Computed values

Compound & Case & Functional & Remark & Result \\
\hline
O_i near the SiO2/4H-SiC(11-20) interface & 1.4 Å into the 4H-SiC from interface 1, bonded to 2 Si at charge +2, bonded to 3 Si at charge -2 & r²SCAN & one site in one model; one charge is only metastable; includes a wider rearrangement of the stack; its rebonding leaves an atom further out short of a bond; the defect moves or rebonds away from this site; the same calculation in HSE06 missed its lab check & thermodynamic charge-state transition energy (+2/+1) measured from the valence band top of 4H-SiC -0.33 eV \\
interstitial C near the interface of Al2O3 on 4H-SiC(0001) & 1.1 Å into the amorphous Al2O3 from interface 1, the Si face, (0001), of 4H-SiC against Al2O3, bonded to 1 Al + 2 O at charge +2, bonded to 3 Al + 1 O at charge -2 & r²SCAN & one site in one model; includes a wider rearrangement of the stack; the defect moves or rebonds away from this site; not converged with the cell's size; its depth differs with its charge; the same calculation in HSE06 missed its lab check & thermodynamic charge-state transition energy (0/-2) measured from the valence band top of 4H-SiC 1.88 eV \\